When CsGaPH (space group P3m1) is calculated with DFT (PBEsol), the ΘD (elastic) is 281.1 K. When InSnSb (space group P3m1) is calculated with HSE06 hybrid DFT, the ΘD (elastic) is 199.2 K. When Ca4PSbO (space group I4mm) is calculated with DFT (PBEsol), the ΘD (elastic) is 390.2 K. We ran DFT (PBEsol) on Ga7NAs6 (space group R3) and found that its ΘD (elastic) is 351.6 K. We ran DFT (PBEsol) on Cu2CdGeS2Se2 (space group Fmm2) and found that its ΘD (elastic) is 271.1 K. We ran PET-OMat-S (machine-learned potential) on Sc2SbTe (space group R3m) and found that its ΘD (elastic) is 272.9 K. When IrAgCu2 (space group P4/mmm) is calculated with DFT-LDA, the ΘD (elastic) is 300.2 K. When Ga3BN2P2 (space group P-4m2) is calculated with HSE06 hybrid DFT, the ΘD (elastic) is 635.9 K.